compound	symmetry	functional	remark	result	experimental value
orthorhombic Bi2Ga4O9	P2_12_12	DFT-r2SCAN	-	E_form -1.84 eV atom⁻¹	-
Mg2HgS3	Fdd2	a calculation of effective masses (r2SCAN on HSE06's structure, without spin-orbit coupling)	-	energy separation between the highest and second-highest valence bands at the VBM k-point 0.03 eV	-
(011) triclinic Hg7CdZn8S16 surface	P1	DFT-r2SCAN	-	surface energy per unit area 0.41 J m-2	-
(112) tetragonal HfTaAl6 surface	P4/mmm	DFT-r2SCAN	-	surface energy per unit area 1.74 J m-2	-
monoclinic Y7Ni4ScF32	Cm	r2SCAN+U	-	G 40 GPa; Young's modulus 103 GPa	-
(001) scheelite ErVO4 surface	-	DFT-r2SCAN	-	surface energy per unit area 0.88 J m-2	-
Pd7Se4	P21212	DFT-r2SCAN	-	density 9.12 g cm⁻³; energy above the convex hull of competing phases -6 meV per atom; cohesive energy (E_coh) 3.83 eV atom⁻¹; Fermi-level density of states 0.44 per eV per atom	density 9.39 g/cm³ (annealed at 405 C)
(11-1) monoclinic Zr3TiMo8O32 surface	C2	DFT-r2SCAN	-	surface energy per unit area 0.64 J m-2	-
(10-14) ilmenite-type MgSnO3 surface	-	DFT-r2SCAN	-	surface energy per unit area 1.31 J m-2	-
PuPdAl	Imma	DFT-r2SCAN	-	cell volume per atom 19.1 Å3/atom	-
orthorhombic Sc2GeTe4	Imma	r2SCAN+rVV10	-	cell volume per atom 29.1 Å3/atom	-
trigonal Ni3Pt2Sn4	P3m1	DFT-r2SCAN	-	elongation of the equilibrium crystal shape 1.13; flatness of the Wulff construction 1; Wulff area fraction of the main facet family 34 %; Wulff-shape surface energy Σγ_hkl A_hkl/ΣA_hkl 1.229 J m-2; formation energy of a 5 nm nanoparticle -0.182 eV atom⁻¹; equilibrium crystal shape (ECS) sphericity Ψ 0.95	-
Y11Al20WO48	F222	DFT-r2SCAN	-	G 112 GPa; Young's modulus 281 GPa	-
tetragonal Mo5Ge3	I4/mcm	DFT-r2SCAN	-	E_form -0.10 eV atom⁻¹	-
T′-La2CuO4	-	DFT-r2SCAN	-	surface energy γ of the lowest-energy face in its most stable termination 0.89 J m-2	-
(20-1) monoclinic Na2ZnGe3 surface	Cm	RPBE	relaxed again to a volume 10% larger than its try's	RPBE adsorption energy of N 0.47 eV	-
1T-TiTe2	P-3m1	r2SCAN+rVV10	-	E_exf 22.48 meV/Å²	-
hexagonal Zr6FeBi2	P-62m	DFT-r2SCAN	-	maximum atomic magnetic moment μ_max 2.08 Bohr magnetons; magnetic polarization J 0.00 T; Fermi-level spin polarization magnitude 0.00 %; energetic preference for ferromagnetism over the lowest-lying alternative ordering -6 meV per magnetic atom	-
cubic TiWTc2	Fm-3m	DFT-r2SCAN	-	E_form -0.45 eV atom⁻¹	-
(21-30) hexagonal Pd7B3 surface	P6_3mc	RPBE	-	surface energy per unit area 1.23 J m-2	-
(001) tetragonal YZrSn surface	I4/mmm	r2SCAN+rVV10	-	surface energy per unit area 0.95 J m-2	-
monoclinic Sr2AgAuO4	C2/m	DFT-HSE06	-	E_form -1.50 eV atom⁻¹	-
orthorhombic ordered Hg0.25Zn0.75Te	Pmn2_1	DFT-HSE06	-	calculated band gap E_g 1.58 eV	-
trigonal YCrTeO6	P-31c	r2SCAN+U	-	OH adsorption free energy 0.67 eV; η_OER 0.75 V; free energy change from *OH to *O 0.90 eV; absolute deviation of ΔG_O − ΔG_OH from 1.6 eV 0.70 eV	-